AgCr2Se4 [Fd-3m]
functional: r2SCAN meta-GGA
mean on site force constant (Ag): 78 N/m
mean on site force constant (Cr): 135 N/m
mean on site force constant (Se): 121 N/m

cubic Sc6Pd7Al16 [Fm-3m]
functional: r2SCAN meta-GGA
mean on site force constant (Sc): 96 N/m
mean on site force constant (Pd): 121 N/m
mean on site force constant (Al): 122 N/m

orthorhombic SiAs2 [Pbam]
functional: r2SCAN+rVV10
mean on site force constant (Si): 212 N/m
mean on site force constant (As): 161 N/m

NbVO4 [P21/c]
functional: r2SCAN+U
mean on site force constant (Nb): 383 N/m
mean on site force constant (V): 296 N/m
mean on site force constant (O): 202 N/m